Q: What does r2SCAN+rVV10//rev-vdW-DF2 give for CH3CH2CH* → CH3CH2C* + H* on the Al-terminated Ni2Al3(10-11) surface (remark: the same calculation in rev-vdW-DF2 missed its lab check)?
A: The reaction barrier measured from the adsorbed reactant is 1.28 eV.

Task: estimate the TASK on r2SCAN geometries result for 4H-SiC (P63mc) with Mg on 2.78% of the C sites (1.3×10²¹ cm⁻³) (periodic array of neutral dopants, site beside 4 Si (quasi-cubic), at the undoped r2SCAN lattice, site symmetry 1, no spin-orbit coupling) (remark: not checked against measurements; another form is close in energy, and other methods may prefer it).
Answer: computed second-lowest gap impurity band, mean position relative to the valence band maximum 1.99 eV, computed bottom of the second impurity band from the bottom of the gap, referenced to the valence band maximum 1.84 eV, computed top of the second-lowest impurity band in the band gap, measured from the valence band maximum 2.14 eV, filling fraction of the second-lowest in-gap impurity band 100 %, on-site Mg contribution to the second-lowest impurity band in the forbidden gap 2 % and share of the second-lowest impurity band in the gap residing on Mg's neighboring atoms 34 %

Task: estimate the LAK on r2SCAN geometries result for a Zn atom (bonded to 4 O; 2.89 Å from the defect) at interstitial H (charge -1; as a hydroxyl; nearest metals Ga at 2.2 Å, Ga at 2.5 Å, Zn at 2.6 Å, Zn at 2.6 Å and Zn at 2.9 Å) in amorphous Ga-Zn mixed oxide with a molar Ga-to-Zn ratio of 1:5 (remark: such values missed their lab check; a learned potential made the glass; it may ionize in a larger cell; metals trap two of the electrons, and in HSE06 such forms are almost never as stable as charge +1).
Answer: ⁶⁷Zn NMR quadrupolar coupling parameter C_Q -20.9 MHz

Q: What does HISS give for a nearest-neighbor V_N–O_N pair in β-silicon nitride (on N bonded to 3 Si at 1.73 Å on average and N bonded to 3 Si at 1.74 Å on average, magnetization 0 μB per cell at charge 0 and 1 μB per cell at charge -1, not the lowest-energy form at charge -1)?
A: The configuration coordinate displacement ΔQ for the 0/-1 transition is 1.92 amu^½ Å and the largest single-atom relaxation between charge states 0 and -1 is 0.20 Å.

Task: estimate the binary-encounter-Bethe (BEB) theory on Hartree-Fock orbitals with an ωB97M-V threshold result for gaseous GaCl3(PH3) (name: trichloro(phosphine)gallium) (remark: this method missed its lab check).
Answer: peak electron-impact total ionization cross section (TICS) 16.1 Å²

Task: estimate the PBEsol ΔSCF on r2SCAN+rVV10 geometries result for a C atom (in C6H18N3Zr; bonded to 3 H and N; one of 6 alike) of the adsorbed product of the step O-H* + Zr(NMe2)4 → O-Zr(NMe2)3* + HNMe2 on (010)-oriented β-Ga2O3 with a hydroxylated surface (terminal OH: 5.8 × 10¹⁴ cm⁻², bridging OH: 5.8 × 10¹⁴ cm⁻²) (0.73 nm⁻² coverage) (remark: not checked against measurements; the product may have lower forms).
Answer: ΔEB(C 1s) referenced to the mean of 8 C atoms bonded to 3 H and N in gas-phase TDMAZ -0.76 eV

Q: What does binary-encounter-Bethe (BEB) theory on G0W0 levels//ωB97X-D3(BJ) give for gaseous SnH2(OH) (name: dihydrido(hydroxo)tin) (remark: not checked against measurements)?
A: The electron collisional ionisation rate coefficient in a Maxwellian plasma with kT_e = 2 eV is 3e-16 m³/s, the electron collisional ionisation rate coefficient in a Maxwellian plasma with kT_e = 3 eV is 2e-15 m³/s, the electron collisional ionisation rate coefficient in a Maxwellian plasma with kT_e = 5 eV is 1.2e-14 m³/s and the electron collisional ionisation rate coefficient in a Maxwellian plasma with kT_e = 10 eV is 5.5e-14 m³/s.

Q: What does ωB97X-D3(BJ) give for the gas-phase abstraction Cu(hfac)(vtms) + H → Cu(Si(CH2)(CH3)2(CHCH2))(hfac) + H2 (hfac: hexafluoroacetylacetonate, vtms: vinyltrimethylsilane, SiC5H12)?
A: The activation entropy at 298 K and 1 bar relative to the separated reactants on the doublet surface is -90.4 J/(mol K) and the ZPVE term in the enthalpy barrier for the doublet channel with respect to infinitely separated reactants is -6.0 kJ mol⁻¹.

Q: What does r2SCAN with a full core hole give for an O atom (neighbours Ga at 1.84 Å (which has 4 O), In at 2.09 Å (5 O), In at 2.30 Å (6 O)) in amorphous In-Ga mixed oxide with a molar In-to-Ga ratio of 3:1 (non-defective cell, melt-quench realization 8, spectrum broadened by 1 eV, photon energies calibrated using the experimental ZnO peak) (remark: such values missed their lab check; a learned potential made the glass)?
A: The O K-edge absorption onset at a cross section of 0.25 Mb is 531.51 eV, the O K-edge XAS centroid (528–548 eV) is 538.49 eV, the O K-edge XAS peak position (1st of 3 peaks) is 533.4 eV, the hν at the 2nd of 3 O K-edge absorption maxima is 537.0 eV and the energy position of peak 3 of 3 in the O K-edge absorption spectrum is 539.8 eV.

Task: estimate the PBEsol ΔSCF on r2SCAN+rVV10 geometries result for a Si atom (in Cl3Si; bonded to 3 Cl, and to O of the surface) of the adsorbed product of the step Si2Cl6 → SiCl3* + SiCl3* (SiCl3 = trichlorosilyl) on Ru(0001) slab with an ordered (2×2) overlayer of O adatoms in threefold hcp positions (¼ monolayer) (0.99 nm⁻² coverage) (remark: not checked against measurements; the product may have lower forms).
Answer: Si 2p3/2 binding energy shift with respect to Si bound to 3 Cl and another Si in gaseous Si2Cl6 (adsorbate-free surface's work function added) -1.55 eV

Task: estimate the HSE06 (relaxed in HSE06) result for amorphous InGaZnO4 containing an O_i defect (at a site where it rests at charge 0 as a peroxide ion, with O bonded to Ga at 1.86 Å, and O bonded to Zn at 2.01 Å, In at 2.15 Å) (remark: a learned potential made the glass; not checked against measurements, and a related check on crystals missed; one site in one model; includes a lasting rearrangement of the glass; a lower form of another sort isn't counted).
Answer: charge-state transition level (-1/-2) under the CBM 1.74 eV and charge-state transition level (-1/-2) referenced to the VBM 0.89 eV

Task: estimate the rev-vdW-DF2 result for OH substituting for Te in freestanding single-layer GaTe (remark: such values missed their lab check).
Answer: charge-state transition level (+1/0) referenced to the VBM 0.75 eV, charge-state transition level (+1/0) under the CBM 0.71 eV, ε(+1/0) − E_vac -4.75 eV, charge-state transition level (0/-1) referenced to the VBM 1.06 eV, charge-state transition level (0/-1) under the CBM 0.39 eV and ε(0/-1) − E_vac -4.44 eV